## zinc diphosphide(100) slab in #33, d_slab = 9.2 Å
HSE06 results
calculated bandgap: 2.1 eV
expt.: bulk ZnP2 (black modification (type 2)): band gap 1.6 eV (single crystal, 2 K, from C exciton series, E parallel to c)

## SrZrPI(11-20) slab in #160, d_slab = 8.1 Å
r2SCAN results
remark: doubtful: the gap is so narrow that the bands may be crossed or inverted
calculated smallest direct gap: 0.124 eV

## Ge2SbTe3 in P21/m
HSE06 results
remark: doubtful: it includes the strain energy of another functional's geometry
formation enthalpy: 0.0 eV/atom

## Ba2RuO2Se2(010) slab in #12, d_slab = 10.0 Å
r2SCAN results
electron affinity (EA): 2.7 eV